Computed values

We ran r²SCAN ΔSCF on r²SCAN+rVV10 geometries on an O atom (in a molecule with no bond to the surface; bonded to C; accepting an H bond from O) of intact adsorbed CF3COOH on OH-terminated amorphous SiO2 (4.1 OH nm⁻²) (coverage 0.69 per nm²) (remark: its lab check passed, but had no case like this; one small patch, and a learned potential made the glass; the surface is metastable, as it has a lower form) and found that its E_B(O 1s) (adsorbate-free surface E_vac = 0, calibrated to one experimental line) is 538.78 eV, its XPS chemical shift of O 1s from the substrate component is 0.57 eV, its initial-state contribution to the O 1s core-level shift relative to the substrate peak is 0.36 eV and its final-state term of ΔE_B(O 1s) relative to the substrate peak is 0.21 eV.
When a surface O atom (bonded to H, and to Si of the adsorbate; donating an H bond to O; 1.2 Å below the adsorbate-free surface's top heavy atom) beside reacted SiH2 (turned into H3OSi (with OH from the slab, on Al)) on OH-terminated amorphous Al2O3 (7.2 OH nm⁻²) (coverage 0.90 per nm²) is calculated with HSE06 ΔSCF on r²SCAN+rVV10 geometries (remark: its lab check passed, but had no case like this; one small patch, and a learned potential made the glass; the surface is metastable, as it has a lower form; other products may be lower), the E_B(O 1s) (adsorbate-free surface E_vac = 0, calibrated to one experimental line) is 537.02 eV and the XPS chemical shift of O 1s from the substrate component is 1.03 eV.
We ran PBEsol ΔSCF on r²SCAN+rVV10 geometries on a surface O atom (bonded to H, Ga and In; 0.1 Å below the adsorbate-free surface's top heavy atom) beside reacted hexafluoroacetylacetone (enol) (split into C5HF6O2 (on In and Zn) and H (on O)) on bare amorphous InGaZnO4 (coverage 0.86 per nm²) (remark: its lab check passed, but had no case like this; one small patch, and a learned potential made the glass; other products may be lower) and found that its E_B(O 1s) (adsorbate-free surface E_vac = 0, calibrated to one experimental line) is 538.53 eV and its XPS chemical shift of O 1s from the substrate component is 2.45 eV.
We ran RPBE ΔSCF on r²SCAN+rVV10 geometries on an O atom (bonded to C and Ti; one of 3 alike) of gaseous (cyclopentadienyl)trimethoxotitanium (TiCp(OMe)3) (isolated molecule) and found that its binding energy E_b of the oxygen 1s level with respect to the vacuum level on a scale anchored to one measured peak is 536.44 eV and its O 1s core-level shift with respect to O bound to 2 H atoms in gaseous H2O is -3.46 eV.
When an O atom (in C8H10O2Ru; bonded to C, and to Ti of the surface; O-C 1.19 Å, O-surface Ti 2.24 Å) of the adsorbed product of the step Ru(dmbd)(CO)3 → Ru(dmbd)(CO)2* + CO* (dmbd = 2,3-dimethylbutadiene) on bare TiN (100) substrate (coverage 0.86 per nm²) is calculated with PBEsol ΔSCF on r²SCAN+rVV10 geometries (remark: its lab check passed, but had no case like this; the product may have lower forms), the E_B(O 1s) (E_F = 0, calibrated to one experimental line) is 532.93 eV.
We ran HSE06 ΔSCF on r²SCAN+rVV10 geometries on a surface O atom (bonded to 3 Ge; 3.7 Å below the surface's top heavy atom; one of 6 alike) of fluorinated rutile GeO2(110) slab with 5.6 singly coordinated and 5.6 bridge-bonded F atoms per nm² of surface (remark: its lab check passed, but had no case like this) and found that its binding energy E_b of the oxygen 1s level with respect to the vacuum level on a scale anchored to one measured peak is 539.26 eV and its XPS chemical shift of O 1s from the substrate component is -0.15 eV.
When an O atom (in OH; bonded to H, and to Ir of the surface; accepting an H bond from O) of reacted H2O2 (split into 2 × OH (on Ir)) on Ir(111), with a quarter layer of O in fcc hollows (2×2) (coverage 0.98 per nm²) is calculated with PBEsol ΔSCF on r²SCAN+rVV10 geometries (remark: other products may be lower), the E_B(O 1s) (E_F = 0, calibrated to one experimental line) is 530.34 eV.
We ran PBEsol ΔSCF on HSE06 geometries on the mean line of the regular O atoms inside the amorphous SiO2 on the channel's lower face in a stack of HfO2/SiO2 on Si(110) (remark: one small model of the interface; includes this model's interface dipole) and found that its Si-VBM-referenced O 1s binding energy E_b with single-line calibration to experiment is 532.25 eV.
When a surface O atom (bonded to 2 Hf, and to Hf of the adsorbate; 0.6 Å below the adsorbate-free surface's top heavy atom) beside the adsorbed product of the step O-H* + O-HfCl3* → (O)2HfCl2* + HCl (earlier: HfCl4 binds at O-H and loses Cl as HCl) on hydroxylated (-111) surface of monoclinic HfO2 with 2.3 terminal and 2.3 bridging OH groups per nm² (coverage 0.76 per nm²) is calculated with r²SCAN ΔSCF on r²SCAN+rVV10 geometries (remark: its lab check passed, but had no case like this; the product may have lower forms), the E_B(O 1s) (adsorbate-free surface E_vac = 0, calibrated to one experimental line) is 535.76 eV, the XPS chemical shift of O 1s from the substrate component is 0.56 eV, the initial-state contribution to the O 1s core-level shift relative to the substrate peak is 0.35 eV and the final-state term of ΔE_B(O 1s) relative to the substrate peak is 0.21 eV.
We ran PBEsol ΔSCF on r²SCAN+rVV10 geometries on an O atom (bonded to C, and to 2 Mo of the surface) of intact adsorbed MeCHO on adsorbate-free Mo (110) facet (coverage 0.89 per nm²) and found that its E_B(O 1s) (E_F = 0, calibrated to one experimental line) is 531.43 eV.
We ran r²SCAN ΔSCF on r²SCAN+rVV10 geometries on an O atom (in O3Ru; bonded to Ru, and to Rh of the surface; one of 2 alike) of reacted RuO4 (split into O3Ru (on Rh) and O (on Rh)) on adsorbate-free Rh (111) facet (coverage 1.01 per nm²) (remark: its lab check passed, but had no case like this; other products may be lower) and found that its E_B(O 1s) (E_F = 0, calibrated to one experimental line) is 529.59 eV.
We ran HSE06 ΔSCF on r²SCAN+rVV10 geometries on a surface O atom (bonded to 2 H and Zn; donating 2 H bonds to O; level with the surface's top heavy atom; one of 4 alike) of hydroxylated wurtzite ZnO(10-10), with 3.0 terminal OH, 3.0 bridging OH and 3.0 H2O per nm² and found that its binding energy E_b of the oxygen 1s level with respect to the vacuum level on a scale anchored to one measured peak is 537.36 eV and its XPS chemical shift of O 1s from the substrate component is 2.41 eV.